First-principles data

Within GGA-PBEsol, Cu substituting for Cd in Rb2MgCdF6 in Fm-3m (1 in 4) is found to have a calculated E_LUMO − E_HOMO of 0.258 eV.